Rb3KNa4S4 [No. 107]; r2SCAN meta-GGA; energy of formation -1.29 eV per atom
AcAgOS [No. 129]; HSE06 hybrid DFT; lowest optical phonon at the zone centre (negative if imaginary) 39.32 cm⁻¹
BaCu2P4 [No. 139]; r2SCAN meta-GGA; density of states within about 0.2 eV of the Fermi level 0.324 states/eV per atom
Sr3CaTe4 [Cmmm]; SevenNet-0 (machine-learned potential); energy of formation -1.73 eV per atom
Rh3Pt3Au2Zn4 [I4/mmm]; r²SCAN-L; density of states within about 0.4 eV of the Fermi level 0.676 states/eV per atom
Cs2CoClF5 [No. 107]; HSE06 hybrid DFT (remark: doubtful); energy of formation -2.25 eV per atom
BaAg2SiSe2S2 [No. 42]; r²SCAN+D3(BJ) (remark: doubtful: the cell and its end members may not have kept one structure); energy of mixing from BaAg2SiSe4 and BaAg2SiS4 in the I-42m structure 6.100 meV/atom
La2Rh3Ge [R-3m], -3% biaxial strain in the (0001) plane; PET-OMat-S (machine-learned potential); lowest optical phonon at the zone centre (negative if imaginary) 71.59 cm⁻¹